DFT results

compound & system & method & remark & result \\
\hline
amorphous In-Ga-Zn oxide (In:Ga:Zn = 2:1:1) & In atom (bonded to 6 O at 2.07 to 2.42 Å), defect-free, quenched sample 6 & LAK on r2SCAN geometries & such values missed their lab check, which had only other elements; a learned potential made the glass & quadrupole coupling C_Q of ¹¹⁵In 307 MHz \\
amorphous InGaZnO$_{4}$ surface with OH at an areal density of 6.9 nm⁻² & C atom (in a molecule with no bond to the surface; bonded to H, 2 C and Ru; one of 8 alike) of intact adsorbed Ru(EtCp)2, coverage 0.86 per nm² & r2SCAN on r2SCAN+rVV10 geometries & one small patch, and a learned potential made the glass; the surface is metastable, as it has a lower form & Bader charge of C (ground state) -0.26 e; Bader charge of C (with the core hole, counting its charge) -1.25 e; adsorbate's gain of Bader electrons with the core hole (which overstates the charge transfer) 0.09; range of the initial-state C 1s shifts over the like atoms (highest less lowest) 0.33 eV \\
gas-phase dissociation HfCl2(OMe) → HfCl2 + OCH3 & - & PBE0-D3(BJ)//ωB97X-D3(BJ) & not checked against measurements & bond dissociation energy at 0 K 5.18 eV \\
the gas-phase dissociation MgCp(NCO)⁺ → Mg(NCO) + Cp⁺ & - & ωB97M-V//ωB97X-D3(BJ) & not checked against measurements & dissociation energy at 0 K 3.10 eV \\
aqueous wet-etch step in which H$_{3}$PO$_{4}$ breaks the Si-Cl bond of Si(SiH$_{3}$)$_{3}$-Cl (a cluster model for silicon previously etched with a halogen) & 3 further explicit waters, etchant at 1 mol/L, associative path & B3LYP-D4/C-PCM & this method missed its lab check; rough, as its top isn't a saddle & Gibbs energy rise at 25 °C (between the two points that set ωB97M-V's barrier) 66.4 kJ/mol \\
α-cristobalite SiO2(101) with 4.9 single silanols per nm² & etch step (*O)2SiF2 + HCOOH(g) → (*O)SiF2(OCHO) + *OH (HCOOH breaking the Si-O back bond; once the site has reacted with 1 HF), 1.63 nm² cell & r2SCAN+rVV10 & this method missed its lab check on barriers; a higher saddle may lie on the way & activation barrier (from the adsorbed state) 0.75 eV; transition-state energy (relative to the separated reactants) 0.07 eV; reverse barrier 0.07 eV; overall barrier (largest rise from any state to a later one) 0.75 eV \\
Si at the [001] Σ13 (510) symmetric tilt grain boundary in bcc Mo & one solute atom per 0.76 nm² & r2SCAN & only its sign was checked against measurements & Rice-Wang change in the work of separation per solute atom (negative if embrittling) (solute at its most stable site on either fracture surface) -0.75 eV; change in the work of separation per area (solute at its most stable site on either fracture surface) -0.16 J/m² \\
gaseous Ti(CF3)Cl3 & name: trichloro(trifluoromethyl)titanium & ωB97M-V without VV10//ωB97X-D3(BJ) & not checked against measurements & mean static electronic polarizability 14.2 Å³ \\